{"compound": "CGe₃", "space_group": "P3̄m1, No. 164", "method": "TM", "cell volume per atom [Å^3/atom]": 16.8}
{"compound": "Ba₂IrNZn", "space_group": "P4/mmm, No. 123", "system": "-2% uniaxial strain along [110]", "method": "N12", "cell volume per atom [Å^3/atom]": 24.7}
{"compound": "Sr3PdAs4", "space_group": "Immm", "system": "+1.2% biaxial strain in the (001) plane", "method": "HSE06 hybrid DFT", "cell volume per atom [Å^3/atom]": 27.7}
{"compound": "CPbY₃", "space_group": "Pm3̄m, No. 221", "method": "DFT-LDA", "cell volume per atom [Å^3/atom]": 22.3}
{"compound": "Au₂Cu", "space_group": "I4/mcm, No. 140", "method": "DFT-LDA", "cell volume per atom [Å^3/atom]": 15.2}
{"compound": "AlCuMg₂", "space_group": "Amm2, No. 38", "method": "r2SCAN+SOC", "cell volume per atom [Å^3/atom]": 17.5}
{"compound": "FrO₂Sc", "space_group": "I4̄2d, No. 122", "method": "AM05", "cell volume per atom [Å^3/atom]": 21.3}
{"compound": "CdMg₂Te₄Zn", "space_group": "Amm2, No. 38", "method": "DFT-LDA", "cell volume per atom [Å^3/atom]": 31.3}
{"compound": "Al₂As₄In₄NSb", "space_group": "Pm, No. 6", "method": "PET-OMat-S (machine-learned potential)", "cell volume per atom [Å^3/atom]": 25.9}
{"compound": "Hf₂NiZr", "space_group": "P4/mmm, No. 123", "method": "rSCAN", "cell volume per atom [Å^3/atom]": 18.9}
{"compound": "CdSc₂Si₂", "space_group": "P4/mbm, No. 127", "method": "r2SCAN meta-GGA", "cell volume per atom [Å^3/atom]": 18.5}
{"compound": "Cl₂Se₂Th", "space_group": "C2/m, No. 12", "system": "-1.5% biaxial strain in the (001) plane", "method": "r2SCAN+D3(BJ)", "cell volume per atom [Å^3/atom]": 29.0}
{"compound": "Fe6AlGaSi4", "space_group": "I4/mmm", "method": "r2SCAN meta-GGA", "cell volume per atom [Å^3/atom]": 10.6}
{"compound": "Al₂CTi₆", "space_group": "P4/mmm, No. 123", "method": "PET-MAD-S 1.6 (machine-learned potential)", "cell volume per atom [Å^3/atom]": 15.5}
{"compound": "BiNaS₂", "space_group": "R3̄m, No. 166", "method": "HSE06 hybrid DFT", "cell volume per atom [Å^3/atom]": 23.9}
{"compound": "Cd₂O₅Zn₃", "space_group": "I4̄m2, No. 119", "method": "MACE-MPA-0 (machine-learned potential)", "cell volume per atom [Å^3/atom]": 14.1}